Within r2SCAN meta-GGA, In on Al's site near the interface of amorphous Al2O3 on amorphous InGa3Zn2O8 (0.0 Å into the amorphous InGa3Zn2O8 from interface 2, at a site bonded to 4 O) (remark: one site in one model; a metastable level in HSE06; the glass itself may hold the carrier; the same calculation in HSE06 missed its lab check) is found to have a transition level above valence band of amorphous InGa3Zn2O8 (+1/0) of 0.32 eV.
Within HSE06 hybrid DFT, substitutional carbon (C_O) near the interface in an amorphous HfO2-on-InGa3Zn2O8 stack, both layers amorphous (6.8 Å into the amorphous InGa3Zn2O8 from interface 2) (remark: one site in one model; one charge is only metastable; the glass itself may hold the carrier; the defect moves or rebonds away from this site; includes a wider rearrangement of the stack; an unsure charge correction; this method missed its lab check) is found to have a transition level above valence band of amorphous InGa3Zn2O8 (+6/-2) of 2.99 eV.